Crystal  Space group  Case  Functional  Remark  Substitution energy E_sub [eV]
Mg1 O6 Zn5  #156  F_{O} (site 2 of 6), 1 of 18 replaced  SevenNet-l3i5 (machine-learned potential)  -  -0.24
Au1 Ir1 Ti6  #200  Li_{Au}, 1 of 4 replaced  GGA-PBEsol  -  3.15
indium(I) bromide (InBr)  #63  S_{Br}, 1 of 12 replaced  rev-vdW-DF2  -  1.36
L12 AuCu3  Pm-3m  Hg substituting for Au, 1 in 8  PET-OMat-S (machine-learned potential)  -  0.78
As2 Ca3 Hg3 P1  #143  Si_{As} (next to 6 Ca and 3 Hg), 1 of 6 replaced  GGA-PBE  -  0.85
Al3 Ga1 O6  #146  Zn_{Al} (site 1 of 3), 1 of 12 replaced  GGA-PBEsol  -  6.17
rock salt zirconium mononitride  #225  Pb_{Zr}, 1 of 16 replaced  r2SCAN meta-GGA  doubtful: it includes the strain energy of another functional's geometry  6.90
tetragonal tungsten disilicide  -  Al_{Si}, 1 of 18 replaced  revPBE  -  0.08